cyclo[C(CH2O)CHCHCHCH]* → cyclo[C(CHO)CHCHCHCH]* + H* on Ir(100) by harmonic transition-state theory on optB88-vdW//rev-vdW-DF2 (remark: the same calculation in rev-vdW-DF2 missed its lab check on barriers) → lg(k_fwd/s⁻¹) at 200 °C 7.1, lg(k_fwd/s⁻¹) at 300 °C 8.2, lg(k_fwd/s⁻¹) at 400 °C 9.0, 300 °C reverse rate constant per site at unit coverages, log10(k/s⁻¹) 6.4
the reaction RhCp(CO)2* + H* → Rh(CO)2* + CpH* on Rh(100) by harmonic transition-state theory on RPBE//rev-vdW-DF2 (remark: an adsorbate's ring lies on the surface, and has nearly left its metal; the saddle is only one stage's, and another may be higher; DFT didn't follow the whole path) → base-10 logarithm of the per-site forward rate constant in s⁻¹ at 200 °C and unit coverages 3.6, base-10 logarithm of the per-site forward rate constant in s⁻¹ at 300 °C and unit coverages 5.2, base-10 logarithm of the per-site forward rate constant in s⁻¹ at 400 °C and unit coverages 6.4
reaction Ru(hfac)2(CO)2* → Ru(CF3C(O)CC(CF3)O)(hfac)(CO)2* + H* on Ru(0001) precovered with 0.6 hfac per nm², 1.59 nm² cell, hfac: hexafluoroacetylacetonate by harmonic transition-state theory on optB88-vdW//rev-vdW-DF2 (remark: the same calculation in rev-vdW-DF2 missed its lab check on clean surfaces' barriers; an adsorbed state may be short-lived; may be too fast, as any rise to the separated fragments isn't counted) → lg(k_fwd/s⁻¹) at 200 °C 4.6, lg(k_fwd/s⁻¹) at 300 °C 6.2, lg(k_fwd/s⁻¹) at 400 °C 7.3
the reaction Mo((CH3)3CN)2(N(CH3)2)2* → Mo((CH3)3CN)2(N(CH3)2)* + N(CH3)2* on Mo(110) precovered with 9.1 CO per nm², 1.75 nm² cell by harmonic transition-state theory on rev-vdW-DF2 (remark: this method missed its lab check on clean surfaces' barriers; may be too fast, as any rise to the separated fragments isn't counted) → lg(k_fwd/s⁻¹) at 200 °C 12.7, lg(k_fwd/s⁻¹) at 300 °C 12.8, lg(k_fwd/s⁻¹) at 400 °C 12.8